| Formula | Space group | System | Theory | Result |
|---|---|---|---|---|
| GaAlBN3 | Cc | neutral B-on-Al antisite, 36-atom cell, from the pure elements | HSE | defect formation enthalpy ΔHf 1.65 eV |
| monoclinic CrLaN4Zr2 | P2_1/m | - | HSE | density of states N(E) averaged over approximately EF ± 0.4 eV 0.287 states/eV per atom |